## rock salt titanium nitride, +1.6% uniaxial strain along [001]
PET-MAD-S 1.6 (machine-learned potential) results
energy relative to the unstrained cell: 3.498 meV/atom
uniaxial stress, positive in tension: 7.344 GPa

## intermetallic RuMnPtNi (space group #47)
SevenNet-0 (machine-learned potential) results
formation energy: -0.1 eV/atom

## rubidium scandium chloride Rb3ScCl6 (space group #225)
DFT (PBEsol) results
remark: doubtful
hole mass (harmonic mean over directions): 2.545 m_e

## barium calcium zirconium oxide BaCaZr2O6 (space group #123)
DFT (PBEsol) results
volume: 14 Å³/atom

## LaPbAlTiO6 (space group P4/nmm)
HSE06 hybrid DFT results
calculated band gap: 2.8 eV

## Mg2ScPO2 (space group #139), at 4 GPa
PW91 results
density of states within about 0.2 eV of the Fermi level: 0.018 states/eV per atom

## Li6CSe (space group #187)
MACE-MPA-0 (machine-learned potential) results
lowest optical phonon at the zone centre (negative if imaginary): 114.0 cm⁻¹

## Ti2SiGe3 (space group C2221)
r2SCAN meta-GGA results
volume: 15 Å³/atom

## tin silicide Sn7Si5 (space group #156), +1.2% uniaxial strain along [11-20]
BLYP results
remark: doubtful: the k-mesh, or the interpolation on it, may be too coarse
density of states within about 0.4 eV of the Fermi level: 0.173 states/eV per atom

## tungsten molybdenum telluride WMo3Te8 (space group #187)
vdW-DF-cx results
remark: doubtful: it includes the strain energy of another functional's geometry
formation energy: -0.2 eV/atom

## PtAuSi2 (space group P21/m)
DFT (PBEsol) results
density of states within about 0.2 eV of the Fermi level: 0.308 states/eV per atom

## Pb2CuZnO4 (space group P4/mmm)
DFT (PBE) results
calculated band gap: 0.0 eV